Simulation summary

wurtzite AlN, defect pair of a Ca dopant on an Al site and a S dopant on a N site, charge +1, spin 1/2, about Cs symmetry, nucleus: Al with 4 N at 1.87 to 1.90 Å, 4.51 Å from the atom with the most spin, mean of 2 alike / HSE06 / ²⁷Al CQ: -3.07 MHz / EFG asymmetry (Vxx − Vyy)/Vzz: 0.54 / net spin within the atom's Voronoi cell: 0.005 electrons / site-projected net spin of p character (PAW sphere): 0.004 electrons / d-orbital spin population in the atom's PAW sphere: 0.002 electrons